Relaxed structures from a DFT study of Be on Ga's site next to a vacancy of As in GaAs (F-43m)

They can include metastable forms and reference structures, such as a clean host or a free molecule. Learned potentials proposed many of the starting structures, and made any amorphous part.

A periodic cell (As127BeGa127), relaxed in HSE06:
255
Lattice="-11.3671 11.3671 11.3671 11.3671 -11.3671 11.3671 11.3671 11.3671 -11.3671" pbc="T T T"
As 9.953 9.949 -7.119
Ga 8.536 8.532 -5.697
Ga 14.201 8.526 -5.694
Ga 8.523 14.201 -5.699
As 12.784 4.271 -4.27
As 4.274 7.106 -4.273
As 9.944 7.103 -4.268
As 7.111 9.947 -4.271
As 12.781 9.944 -4.267
As 4.275 12.783 -4.277
As 7.1 15.627 -4.27
Ga 17.039 2.869 -2.85
Ga 2.852 11.366 -2.852
Ga 11.368 2.846 -2.846
Ga 2.848 5.687 -2.846
Ga 8.523 5.68 -2.847
Ga 14.205 5.689 -2.846
Ga 5.691 8.527 -2.848
Ga 11.363 8.524 -2.845
Ga 8.524 11.371 -2.846
Ga 5.673 14.218 -2.844
As 7.1 1.422 -1.421
As 12.79 1.424 -1.42
As 18.468 1.455 -1.379
As 4.259 4.262 -1.42
As 9.947 4.262 -1.421
As 15.627 4.272 -1.412
As 1.43 7.112 -1.424
As 7.106 7.102 -1.422
As 12.786 7.105 -1.419
As 4.27 9.947 -1.425
As 9.946 9.949 -1.421
As 1.425 12.78 -1.425
As 7.101 12.795 -1.423
As 4.242 15.643 -1.423
As 1.355 1.365 -1.327
Ga 5.674 0.003 -0.001
Ga 11.369 0 0.003
Ga 2.831 2.838 -0.006
Ga 8.525 2.84 -0.002
Ga 14.221 2.831 0.006
Ga 0.013 5.702 0.013
Ga 5.684 5.681 0.001
Ga 11.372 5.677 0.002
Ga 2.85 8.53 -0.001
Ga 8.531 8.521 -0.001
Ga 14.209 8.523 0.005
Ga 0.001 11.366 0
Ga 5.691 11.365 -0.001
Ga 2.848 14.198 -0.002
Ga 0.029 17.025 0.029
Ga 5.665 17.063 -0.001
Ga 2.799 19.929 0.012
Be 0.304 0.307 0.304
As 12.795 -1.422 1.421
As 1.354 -1.333 1.354
As -1.327 1.365 1.355
As 4.259 1.425 1.422
As 9.948 1.424 1.424
As 15.659 1.404 1.412
As 1.426 4.27 1.426
As 7.106 4.261 1.422
As 12.797 4.26 1.428
As -1.423 7.112 1.429
As 4.267 7.106 1.422
As 9.951 7.1 1.424
As 15.628 7.102 1.433
As 1.422 9.944 1.422
As 7.112 9.944 1.422
As -1.425 12.78 1.425
As 4.271 12.781 1.421
As 1.436 15.599 1.436
As 4.238 18.488 1.413
Ga 2.825 -0.008 2.825
Ga 8.525 -0.007 2.834
Ga 14.229 -0.004 2.837
Ga 19.94 -0.011 2.77
Ga -0.006 2.838 2.831
Ga 5.683 2.839 2.839
Ga 17.064 2.834 2.843
Ga -2.846 5.687 2.848
Ga 2.844 5.687 2.844
Ga 8.53 5.677 2.844
Ga -0.001 8.53 2.85
Ga 5.692 8.522 2.841
Ga 11.368 8.521 2.847
Ga 2.84 11.369 2.84
Ga 8.532 11.366 2.842
Ga -0.002 14.198 2.848
Ga 5.681 14.216 2.838
Ga 2.839 17.054 2.839
Ga 0.012 19.929 2.799
Ga 11.371 2.845 2.851
Ga 14.206 5.688 2.86
Ga -2.852 11.366 2.851
As 15.696 -1.433 4.2
As 18.503 1.398 4.221
As -1.422 15.643 4.242
As 1.413 18.488 4.238
As 7.102 -4.257 4.258
As 4.253 -1.419 4.253
As 9.951 -1.421 4.259
As 1.422 1.425 4.259
As 7.103 1.41 4.254
As 12.8 1.417 4.259
As -1.42 4.262 4.259
As 4.261 4.26 4.261
As 9.948 4.268 4.279
As 15.634 4.258 4.263
As -4.273 7.106 4.273
As 1.422 7.106 4.267
As 7.104 7.096 4.265
As 12.776 7.11 4.289
As -1.425 9.947 4.27
As 4.259 9.939 4.259
As 9.947 9.945 4.269
As -4.277 12.783 4.275
As 1.422 12.781 4.27
As 7.109 12.793 4.261
As 4.263 15.634 4.263
Ga 14.251 -2.838 5.646
Ga 5.678 -5.673 5.678
Ga 11.378 -5.685 5.696
Ga 8.526 -2.837 5.678
Ga -0.001 0.003 5.674
Ga 5.677 -0.003 5.677
Ga 11.377 -0.003 5.68
Ga 17.071 -0.001 5.656
Ga 2.84 2.839 5.683
Ga 8.528 2.822 5.674
Ga 14.211 2.843 5.687
Ga 0.001 5.681 5.684
Ga 5.683 5.669 5.683
Ga 11.362 5.697 5.716
Ga 17.034 5.69 5.693
Ga -2.848 8.527 5.691
Ga 2.841 8.522 5.692
Ga 8.553 8.493 5.676
Ga 11.382 11.317 5.722
Ga -0.001 11.365 5.691
Ga 5.662 11.383 5.662
Ga -2.844 14.218 5.673
Ga 2.838 14.216 5.681
Ga -0.001 17.063 5.665
Ga 14.101 8.541 5.798
As 7.106 -7.087 7.106
As 12.786 -7.118 7.123
As 4.258 -4.257 7.102
As 9.952 -4.254 7.101
As 7.101 -1.422 7.101
As 12.814 -1.426 7.082
As -1.421 1.422 7.1
As 4.254 1.41 7.103
As 9.952 1.412 7.103
As 7.088 4.221 7.088
As 1.422 4.261 7.106
As 12.784 4.261 7.114
As -1.422 7.103 7.106
As 4.265 7.096 7.104
As 15.607 7.112 7.123
As -4.271 9.947 7.111
As 1.422 9.944 7.112
As 7.077 9.903 7.077
As -1.423 12.795 7.101
As 4.261 12.793 7.109
As -4.27 15.627 7.1
As 9.929 7.109 7.156
As 12.604 9.892 7.304
Ga 8.285 11.599 8.285
Ga 8.528 -5.663 8.528
Ga 5.678 -2.837 8.525
Ga 11.381 -2.835 8.518
Ga 2.834 -0.007 8.525
Ga 8.524 -0.003 8.524
Ga -0.002 2.84 8.525
Ga 5.674 2.822 8.527
Ga 11.361 2.839 8.533
Ga 8.493 5.642 8.493
Ga -2.846 5.68 8.523
Ga 2.844 5.677 8.53
Ga 14.167 5.714 8.539
Ga -5.697 8.532 8.536
Ga -0.001 8.521 8.531
Ga -2.846 11.371 8.524
Ga 2.842 11.366 8.532
Ga -5.698 14.201 8.523
Ga 11.394 -8.522 8.604
Ga 5.676 8.493 8.553
Ga 10.982 8.568 8.897
As 9.946 -1.423 9.946
As 1.424 1.424 9.948
As -1.421 4.262 9.947
As 4.279 4.268 9.948
As 9.948 4.266 9.947
As -4.268 7.103 9.944
As 7.156 7.109 9.929
As -1.421 9.949 9.946
As 4.269 9.945 9.947
As 9.952 -7.072 9.952
As 7.101 -4.254 9.952
As 4.259 -1.421 9.951
As 7.103 1.412 9.952
As 1.424 7.1 9.951
As 12.733 7.134 9.973
As -7.119 9.949 9.953
Ga 8.897 8.568 10.982
Ga 8.604 -8.522 11.394
Ga 5.696 -5.685 11.378
Ga 8.518 -2.835 11.381
Ga 0.003 0 11.369
Ga 5.68 -0.003 11.377
Ga -2.845 2.846 11.367
Ga 2.851 2.845 11.371
Ga 8.533 2.839 11.361
Ga 0.002 5.677 11.372
Ga 5.716 5.697 11.362
Ga -2.845 8.524 11.363
Ga 2.847 8.521 11.368
Ga 5.722 11.317 11.382
As 7.305 9.892 12.604
As 9.973 7.134 12.733
As 7.123 -7.118 12.786
As 1.421 -1.422 12.795
As 7.082 -1.426 12.814
As -1.419 1.424 12.79
As 4.259 1.417 12.8
As -4.27 4.271 12.784
As 1.429 4.26 12.797
As 7.114 4.261 12.784
As -1.419 7.105 12.786
As 4.289 7.11 12.776
As -4.267 9.944 12.781
Ga 5.798 8.541 14.101
Ga 2.837 -0.004 14.229
Ga 0.006 2.831 14.221
Ga 5.687 2.843 14.211
Ga -2.846 5.689 14.205
Ga 2.86 5.688 14.206
Ga 8.54 5.714 14.167
Ga -5.694 8.526 14.201
Ga 0.006 8.523 14.209
Ga 5.646 -2.838 14.251
As -1.412 4.272 15.627
As 4.263 4.258 15.634
As 1.433 7.102 15.628
As 7.123 7.112 15.607
As 4.2 -1.433 15.696
As 1.412 1.404 15.659
Ga -2.85 2.869 17.039
Ga 5.693 5.69 17.034
Ga 5.656 -0.001 17.071
Ga 2.843 2.834 17.064
As 4.222 1.398 18.503
As -1.379 1.455 18.468
Ga 2.77 -0.011 19.94

A periodic cell (As127BeGa127, charge +2), relaxed in DD-r2SCAN (8.6% exact exchange):
255
Lattice="-11.3151 11.3151 11.3151 11.3151 -11.3151 11.3151 11.3151 11.3151 -11.3151" pbc="T T T"
Ga 11.346 8.56 -8.475
Ga 8.56 11.346 -8.475
As 7.071 7.071 -7.059
As 12.727 7.091 -7.083
As 7.09 12.727 -7.083
As 9.906 9.906 -7.047
Ga 11.315 5.675 -5.66
Ga 5.674 11.316 -5.66
Ga 5.65 5.651 -5.645
Ga 8.486 8.487 -5.642
As 7.071 4.243 -4.237
As 12.727 4.253 -4.247
As 4.242 7.071 -4.237
As 9.901 7.073 -4.237
As 7.073 9.902 -4.237
As 4.252 12.727 -4.247
Ga 5.657 2.831 -2.821
Ga 11.311 2.837 -2.833
Ga 16.944 2.865 -2.842
Ga 2.83 5.658 -2.821
Ga 8.485 5.658 -2.825
Ga 14.139 5.667 -2.835
Ga 5.657 8.486 -2.825
Ga 11.317 8.49 -2.827
Ga 2.837 11.311 -2.833
Ga 8.49 11.318 -2.827
Ga 5.667 14.14 -2.835
Ga 2.865 16.944 -2.842
As 7.076 1.419 -1.412
As 12.722 1.421 -1.414
As 18.37 1.452 -1.365
As 4.239 4.24 -1.41
As 9.901 4.245 -1.414
As 15.55 4.256 -1.406
As 1.418 7.076 -1.412
As 7.069 7.07 -1.413
As 12.73 7.074 -1.413
As 4.245 9.901 -1.414
As 9.9 9.901 -1.414
As 1.42 12.723 -1.414
As 7.074 12.731 -1.413
As 4.256 15.55 -1.406
As 1.451 18.371 -1.365
As 1.352 1.352 -1.334
Ga 5.67 0.015 0.015
Ga 11.311 -0.001 0
Ga 2.823 2.824 -0.004
Ga 8.489 2.832 0.001
Ga 14.14 2.828 -0.002
Ga 0.014 5.67 0.015
Ga 5.655 5.656 0.003
Ga 11.318 5.655 -0.006
Ga 2.831 8.49 0.001
Ga 8.485 8.486 -0.005
Ga -0.001 11.312 0
Ga 5.655 11.319 -0.006
Ga 2.827 14.141 -0.002
Be 0.324 0.325 0.325
As 7.076 -1.412 1.419
As 12.722 -1.414 1.421
As 1.352 -1.334 1.352
As -1.335 1.352 1.352
As 4.242 1.419 1.42
As 9.9 1.414 1.414
As 15.559 1.418 1.418
As 1.419 4.242 1.42
As 7.071 4.243 1.415
As 12.731 4.243 1.414
As -1.413 7.076 1.419
As 4.242 7.072 1.415
As 9.901 7.069 1.407
As 1.413 9.9 1.414
As 7.068 9.902 1.407
As -1.415 12.723 1.421
As 4.243 12.732 1.414
As 1.417 15.56 1.418
As 18.37 -1.365 1.452
As -1.366 18.371 1.452
Ga 5.657 -2.821 2.831
Ga 11.311 -2.833 2.838
Ga 2.823 -0.004 2.824
Ga 8.489 0.001 2.832
Ga 14.14 -0.002 2.828
Ga -0.005 2.824 2.824
Ga 5.659 2.831 2.832
Ga 11.322 2.821 2.821
Ga 16.988 2.827 2.828
Ga 14.157 5.649 2.82
Ga -2.821 5.658 2.831
Ga 2.831 5.659 2.832
Ga 8.488 5.657 2.819
Ga 0 8.49 2.832
Ga 5.656 8.489 2.819
Ga 11.327 8.475 2.805
Ga -2.834 11.311 2.838
Ga 2.82 11.323 2.821
Ga 8.475 11.328 2.805
Ga -0.003 14.141 2.828
Ga 5.648 14.158 2.82
Ga 2.827 16.989 2.828
Ga 16.944 -2.842 2.865
Ga -2.842 16.944 2.865
As 7.071 -4.238 4.243
As 4.239 -1.411 4.24
As 9.901 -1.414 4.245
As 1.419 1.419 4.243
As 7.071 1.414 4.243
As 12.731 1.413 4.243
As -1.411 4.24 4.24
As 4.245 4.246 4.246
As 9.894 4.232 4.232
As 15.567 4.239 4.239
As -4.238 7.071 4.243
As 1.414 7.072 4.243
As 7.068 7.069 4.238
As 12.737 7.071 4.235
As -1.415 9.901 4.245
As 4.231 9.894 4.232
As 9.902 9.903 4.206
As 1.413 12.732 4.243
As 7.07 12.737 4.235
As 4.238 15.568 4.239
As 12.727 -4.247 4.253
As 15.55 -1.406 4.256
As -4.248 12.727 4.253
As -1.407 15.55 4.256
Ga 14.157 2.82 5.649
Ga 11.338 5.62 5.62
Ga 8.498 8.499 5.602
Ga 5.619 11.338 5.62
Ga 11.302 11.302 5.614
Ga 2.819 14.158 5.649
Ga 11.315 -5.66 5.675
Ga 5.65 -5.645 5.651
Ga 2.83 -2.821 5.658
Ga 8.485 -2.825 5.658
Ga 14.139 -2.835 5.668
Ga 0.014 0.015 5.671
Ga 5.655 0.002 5.656
Ga 11.318 -0.006 5.655
Ga -2.821 2.831 5.658
Ga 2.831 2.831 5.66
Ga 8.488 2.818 5.657
Ga -5.646 5.651 5.651
Ga 0.002 5.656 5.656
Ga 5.657 5.657 5.657
Ga -2.826 8.486 5.658
Ga 2.818 8.489 5.657
Ga -5.661 11.316 5.675
Ga -0.006 11.319 5.656
Ga -2.835 14.14 5.668
As 9.865 7.044 7.044
As 7.043 9.865 7.044
As 7.071 -7.059 7.072
As 12.727 -7.083 7.091
As 4.242 -4.238 7.071
As 9.901 -4.237 7.074
As 1.418 -1.412 7.077
As 7.069 -1.413 7.07
As 12.73 -1.414 7.075
As -1.413 1.419 7.077
As 4.242 1.414 7.072
As 9.901 1.407 7.069
As -4.238 4.243 7.071
As 1.414 4.243 7.072
As 7.068 4.238 7.069
As 12.737 4.235 7.071
As -7.06 7.071 7.072
As -1.414 7.07 7.07
As 4.237 7.069 7.069
As -4.238 9.902 7.074
As 1.406 9.902 7.069
As -7.084 12.727 7.091
As -1.414 12.73 7.075
As 4.235 12.737 7.071
Ga 11.626 8.185 8.186
Ga 8.185 11.627 8.186
Ga 8.486 -5.642 8.487
Ga 5.657 -2.825 8.486
Ga 11.317 -2.827 8.491
Ga 2.831 0.001 8.49
Ga 8.485 -0.006 8.486
Ga 0 2.832 8.49
Ga 5.656 2.818 8.489
Ga 11.327 2.805 8.476
Ga 8.498 5.602 8.499
Ga -2.826 5.658 8.486
Ga 2.818 5.657 8.489
Ga -5.643 8.487 8.487
Ga -0.006 8.486 8.486
Ga 5.601 8.499 8.499
Ga -2.828 11.318 8.491
Ga 2.804 11.328 8.476
Ga 11.346 -8.475 8.56
Ga -8.476 11.346 8.561
As 9.906 -7.047 9.907
As 7.073 -4.237 9.902
As 4.245 -1.414 9.901
As 9.9 -1.414 9.901
As 1.413 1.414 9.901
As 7.068 1.407 9.902
As -1.415 4.245 9.901
As 4.231 4.232 9.895
As 9.902 4.206 9.903
As 7.044 7.044 9.865
As -4.238 7.073 9.902
As 1.406 7.069 9.902
As -7.048 9.906 9.907
As -1.415 9.901 9.901
As 4.205 9.903 9.903
Ga 8.56 -8.475 11.347
Ga 5.674 -5.66 11.316
Ga 2.837 -2.833 11.312
Ga 8.49 -2.827 11.318
Ga -0.001 -0.001 11.312
Ga 5.655 -0.006 11.319
Ga -2.834 2.837 11.312
Ga 2.82 2.821 11.323
Ga 8.475 2.805 11.328
Ga 5.62 5.62 11.338
Ga 11.302 5.614 11.302
Ga -5.661 5.675 11.316
Ga -0.006 5.655 11.319
Ga -2.828 8.49 11.318
Ga 2.804 8.475 11.328
Ga -8.476 8.56 11.347
Ga 5.613 11.302 11.302
Ga 8.185 8.185 11.627
As 7.09 -7.083 12.727
As 4.252 -4.247 12.727
As 1.42 -1.414 12.723
As 7.074 -1.414 12.731
As -1.415 1.421 12.723
As 4.243 1.413 12.732
As 1.413 4.243 12.732
As 7.07 4.235 12.738
As -4.248 4.253 12.727
As -7.084 7.091 12.727
As -1.414 7.074 12.731
As 4.235 7.071 12.738
Ga 5.667 -2.835 14.14
Ga 2.827 -0.002 14.141
Ga -0.003 2.827 14.141
Ga -2.835 5.668 14.14
Ga 5.648 2.82 14.158
Ga 2.819 5.649 14.158
As 4.256 -1.406 15.55
As 1.417 1.418 15.56
As 4.238 4.239 15.568
As -1.407 4.256 15.55
Ga 2.865 -2.842 16.945
Ga -2.842 2.865 16.945
Ga 2.827 2.827 16.989
As 1.451 -1.365 18.371
As -1.366 1.452 18.371

A periodic cell (As127BeGa127), relaxed in DD-r2SCAN (8.6% exact exchange):
255
Lattice="-11.3151 11.3151 11.3151 11.3151 -11.3151 11.3151 11.3151 11.3151 -11.3151" pbc="T T T"
As 9.906 9.904 -7.087
Ga 8.496 8.493 -5.671
Ga 14.134 8.488 -5.668
Ga 8.483 14.137 -5.672
As 12.724 4.252 -4.251
As 4.253 7.074 -4.253
As 7.077 9.902 -4.252
As 7.066 15.556 -4.25
As 9.897 7.071 -4.249
As 12.722 9.899 -4.248
Ga 11.314 2.833 -2.833
Ga 16.961 2.854 -2.838
Ga 2.834 5.661 -2.833
Ga 8.483 5.654 -2.834
Ga 14.139 5.663 -2.834
Ga 5.664 8.488 -2.835
Ga 11.31 8.485 -2.833
Ga 8.483 11.32 -2.833
Ga 5.645 14.154 -2.832
As 7.067 1.416 -1.415
As 12.73 1.418 -1.413
As 18.385 1.445 -1.374
As 4.238 4.243 -1.414
As 9.9 4.243 -1.415
As 15.555 4.252 -1.406
As 1.421 7.08 -1.417
As 7.072 7.071 -1.416
As 12.727 7.073 -1.413
As 4.249 9.902 -1.419
As 9.899 9.904 -1.415
As 1.417 12.723 -1.419
As 7.066 12.737 -1.417
As 4.221 15.573 -1.416
As 1.349 1.361 -1.328
Ga 5.646 0.003 -0.002
Ga 11.315 0.001 0.003
Ga 2.816 2.825 -0.008
Ga 8.485 2.828 -0.002
Ga 14.154 2.819 0.006
Ga 0.011 5.676 0.012
Ga 5.657 5.656 0
Ga 11.319 5.652 0.001
Ga 2.835 8.492 -0.001
Ga 8.491 8.482 -0.001
Ga 14.143 8.484 0.005
Ga -0.001 11.315 0
Ga 5.664 11.313 -0.002
Ga 2.834 14.134 -0.002
Ga 0.026 16.949 0.027
Ga 5.638 16.985 -0.001
Ga 2.786 19.836 0.011
Be 0.295 0.299 0.295
As 1.348 -1.333 1.349
As -1.328 1.361 1.35
As 12.735 -1.414 1.414
As 4.237 1.419 1.414
As 9.901 1.418 1.418
As 15.585 1.399 1.405
As 7.072 4.242 1.415
As 12.736 4.241 1.421
As 1.418 4.251 1.418
As -1.418 7.08 1.422
As 4.246 7.074 1.415
As 9.904 7.068 1.417
As 15.555 7.07 1.426
As 1.414 9.9 1.415
As 7.078 9.899 1.415
As -1.42 12.723 1.418
As 4.25 12.724 1.415
As 1.427 15.529 1.428
As 4.218 18.403 1.407
Ga 11.319 -2.831 2.829
Ga 2.811 -0.009 2.812
Ga 8.484 -0.006 2.821
Ga 14.162 -0.003 2.824
Ga 19.845 -0.009 2.76
Ga -0.008 2.825 2.817
Ga 5.655 2.826 2.826
Ga 11.317 2.833 2.838
Ga 16.983 2.823 2.83
Ga -2.834 5.661 2.835
Ga 2.829 5.661 2.83
Ga 8.489 5.651 2.831
Ga 14.14 5.663 2.846
Ga -0.002 8.492 2.836
Ga 5.664 8.484 2.828
Ga 11.314 8.483 2.834
Ga 2.826 11.318 2.827
Ga 8.492 11.314 2.829
Ga -0.003 14.134 2.834
Ga 5.654 14.151 2.825
Ga 2.825 16.976 2.826
Ga 0.01 19.836 2.787
As 7.068 -4.237 4.238
As 4.233 -1.413 4.234
As 9.903 -1.414 4.239
As 15.622 -1.425 4.182
As 1.414 1.419 4.238
As 7.069 1.405 4.234
As 12.739 1.412 4.24
As 18.415 1.394 4.204
As -1.415 4.243 4.239
As 4.24 4.241 4.241
As 15.561 4.24 4.243
As 1.414 7.074 4.246
As 7.07 7.064 4.245
As 4.239 9.894 4.24
As 9.9 9.899 4.249
As 7.075 12.734 4.241
As -1.417 15.573 4.222
As 4.242 15.563 4.243
As 1.406 18.403 4.219
As 9.901 4.25 4.26
As -4.254 7.074 4.253
As 12.716 7.078 4.268
As -1.419 9.902 4.25
As 1.414 12.724 4.25
Ga 14.184 -2.825 5.621
Ga -0.003 0.003 5.647
Ga 16.991 0 5.631
Ga 8.487 2.81 5.648
Ga 5.636 11.331 5.637
Ga -2.832 14.154 5.646
Ga -0.002 16.985 5.639
Ga 11.325 -5.658 5.669
Ga 5.651 -5.646 5.652
Ga 8.485 -2.824 5.652
Ga 5.649 -0.003 5.65
Ga 11.323 -0.003 5.653
Ga 2.825 2.826 5.656
Ga 14.144 2.831 5.661
Ga 5.656 5.644 5.657
Ga -0.001 5.656 5.658
Ga 11.308 5.673 5.691
Ga 16.955 5.665 5.667
Ga -2.836 8.488 5.665
Ga 2.827 8.484 5.665
Ga 8.512 8.455 5.651
Ga -0.003 11.313 5.665
Ga 11.328 11.268 5.694
Ga 2.824 14.151 5.655
Ga 14.038 8.502 5.768
As 12.753 -1.419 7.049
As 7.046 9.859 7.047
As 7.072 -7.054 7.073
As 12.727 -7.084 7.088
As 4.237 -4.237 7.069
As 9.905 -4.234 7.068
As 7.067 -1.415 7.068
As -1.416 1.416 7.067
As 4.233 1.405 7.07
As 9.904 1.406 7.07
As 15.569 1.411 7.058
As 1.414 4.242 7.073
As 7.055 4.203 7.056
As 12.724 4.243 7.081
As -1.417 7.071 7.073
As 4.244 7.064 7.071
As 9.883 7.079 7.124
As 15.534 7.08 7.09
As -4.253 9.902 7.078
As 1.414 9.899 7.079
As -1.418 12.737 7.067
As 4.24 12.734 7.076
As -4.251 15.556 7.067
As 12.55 9.85 7.265
Ga 8.256 11.535 8.257
Ga 8.488 -5.637 8.489
Ga 5.651 -2.824 8.486
Ga 11.327 -2.822 8.478
Ga 2.82 -0.006 8.485
Ga 8.484 -0.003 8.484
Ga 14.152 0 8.476
Ga -0.003 2.828 8.485
Ga 5.647 2.81 8.488
Ga 11.308 2.826 8.493
Ga 8.454 5.618 8.455
Ga -2.835 5.654 8.484
Ga 2.83 5.651 8.49
Ga 14.1 5.689 8.5
Ga -5.672 8.493 8.497
Ga -0.002 8.482 8.492
Ga 5.65 8.455 8.512
Ga -2.834 11.32 8.484
Ga 2.828 11.314 8.492
Ga -5.673 14.137 8.484
Ga 11.34 -8.481 8.56
Ga 10.935 8.538 8.852
As 9.905 -7.04 9.906
As 7.067 -4.234 9.905
As 4.238 -1.414 9.904
As 9.9 -1.416 9.901
As 1.417 1.418 9.902
As 7.07 1.406 9.905
As -1.416 4.243 9.901
As 4.259 4.25 9.902
As 9.901 4.246 9.901
As -4.25 7.071 9.898
As 1.416 7.068 9.904
As 7.123 7.079 9.884
As 12.673 7.103 9.925
As -7.088 9.904 9.907
As -1.416 9.904 9.9
As 4.248 9.899 9.901
Ga 8.851 8.538 10.936
Ga 8.559 -8.481 11.341
Ga 5.668 -5.658 11.326
Ga 8.478 -2.822 11.328
Ga 0.002 0.001 11.316
Ga 5.652 -0.003 11.324
Ga -2.834 2.833 11.315
Ga 2.837 2.833 11.318
Ga 8.493 2.826 11.308
Ga 0 5.652 11.32
Ga 5.69 5.673 11.309
Ga -2.834 8.485 11.311
Ga 2.833 8.483 11.315
Ga 5.693 11.268 11.329
As 7.264 9.85 12.55
As 7.088 -7.084 12.728
As 1.413 -1.414 12.736
As -1.414 1.418 12.731
As 4.239 1.412 12.74
As 1.421 4.241 12.737
As 7.08 4.243 12.725
As -4.251 4.252 12.725
As -1.414 7.073 12.728
As 4.267 7.078 12.717
As 9.924 7.103 12.673
As -4.249 9.899 12.722
As 7.049 -1.419 12.754
Ga 5.767 8.502 14.039
Ga 5.66 2.831 14.145
Ga -2.835 5.663 14.14
Ga 2.845 5.663 14.14
Ga 8.499 5.689 14.101
Ga -5.669 8.488 14.135
Ga 5.62 -2.825 14.185
Ga 2.823 -0.003 14.162
Ga 8.475 0 14.153
Ga 0.005 2.819 14.155
As 7.089 7.08 15.535
As 4.181 -1.425 15.623
As 1.405 1.399 15.585
As 7.057 1.411 15.569
As 4.243 4.24 15.561
As -1.407 4.252 15.556
As 1.425 7.07 15.556
Ga 5.63 0 16.992
Ga 2.829 2.823 16.984
Ga -2.839 2.854 16.962
Ga 5.666 5.665 16.956
As -1.375 1.445 18.385
As 4.203 1.394 18.416
Ga 2.759 -0.009 19.846
